{"formula": "trigonal ZnSiTeO6", "sg": "P312", "case": "partner: Ag(001)", "xc": "r2SCAN+rVV10", "work of adhesion to Ag(001) by r2SCAN+rVV10 [J/m²]": 1.08, "wetting ratio with Ag(001) by r2SCAN+rVV10": 0.42, "energy of the interface with Ag(001) by r2SCAN+rVV10 [J/m²]": 1.13}